First-principles data

Sn3MgO4, neutral Mg vacancy (V_Mg) in a sheet, simulation box of 32 atoms | DFT-r2SCAN (remark: doubtful) | ionization potential 5.45 eV
Co4CaP2 (space group P42/mnm, No. 136), Zr substituting for Ca (Zr_Ca), 1-in-4 replacement | r2SCAN+SOC (remark: doubtful: it includes the strain energy of another functional's geometry) | substitutional energy -0.97 eV
Ba4AgGe (space group C2/c), (001) surface, 6.2 Å film | r2SCAN+SOC | electronic density of states near the Fermi level (within about 0.2 eV) 0.703 states/eV per atom
ZnCa2SrN (space group Pmmm, No. 47), K substituting for Sr (K_Sr), 1-in-6 replacement | DFT-HSE06 | substitutional energy 1.47 eV